Crystal, Symmetry, System, Theory, Remark, Result
SnAgP, R3m, -, HSE06, -, formation energy 0.01 eV/atom
WSi, P213, -, LDA, -, calculated electronic band gap 0.00 eV
Ru2Co2PtNi, P4/mmm, -, r2SCAN+SOC, -, calculated electronic band gap 0.00 eV
CdSr2Sb2, Cmc2_1, uniaxial strain ∥ [001]: +0.5%, HSE06, -, first-shell Sb bond distance (max.) 3.443 Å; average Poisson strain -0.117 %
ordered Mg0.25Cd0.75Se, P-43m, -, PBEsol, -, calculated lowest direct band-gap energy E_dir 0.972 eV
MgZrO3, R32, -, r2SCAN, -, volume per atom 12.4 Å³ per atom
ordered Ga0.2Al0.8As0.2Sb0.8, R3m, -, PET-OMAD-S (machine-learned potential), -, volume per atom 27.9 Å³ per atom
Hg3PbSe4, P-43m, -, GAM, -, directional harmonic mean hole mass ⟨1/m_h*⟩⁻¹ 1.522 m_0; G_Hill 6.15 GPa; Young's modulus E in the Hill approximation 17.31 GPa; highest Gamma-point phonon wavenumber of the calculated cell 133.7 cm^-1; mixing enthalpy with respect to F-43m HgSe and F-43m PbSe 21.71 meV/atom; VRH Poisson's ratio 0.406
PbCd2S2Te, Imm2, -, r2SCAN, without LO-TO splitting, maximum zone-center phonon frequency (no LO-TO splitting) 290 cm^-1
LaPdSi, I41md, "+2.25% uniaxial strain along [110], other dimensions held", PBEsol, -, softest optical mode frequency at q = 0 (negative if unstable) 68.91 cm^-1
In2S3, Imm2, uniaxial strain ∥ [100]: -1%, PBEsol, -, E_strain 0.548 meV/atom; axial stress under uniaxial loading (tensile positive) -0.626 GPa
LiCu4I5, R-3m, -, GFN1-xTB (tight binding), -, G_Hill 27.68 GPa; Young's modulus E in the Hill approximation 72.18 GPa; elastic stiffness coefficient c11 99.12 GPa; elastic stiffness coefficient c12 43.05 GPa; elastic stiffness coefficient c13 44.10 GPa
ordered MgSn0.5Si0.5N2, I-42m, under an applied pressure of 15 GPa, r2SCAN, -, volume per atom 11.2 Å³ per atom
MnLaSi, P4/nmm, -, HSE06, -, calculated electronic band gap 0.00 eV
ZnRhSr, Imma, -, PET-OMat-S (machine-learned potential), -, volume per atom 20.4 Å³ per atom
Mg2Zn2SnSiO8, C2/m, -, rigid-ion Morse (force field), -, volume per atom 10.7 Å³ per atom